Calculations on the (001) surface of SrCaSiO4 (space group P21/c) with r²SCAN+rVV10 yield an ionization potential of 5.00 eV. Calculations on the (102) surface of Zn2InTi2TaO10 (space group Pbcm) with DFT (r2SCAN) yield an ionization potential of 6.72 eV. With r²SCAN+rVV10, we obtain for the (10-15) LiSr4BiTe3 surface (space group P-3m1, No. 164) an ionization potential of 3.46 eV. With DFT (r2SCAN), we obtain for the (10-10) 2H delafossite CuAlO2 surface an ionization potential of 4.82 eV.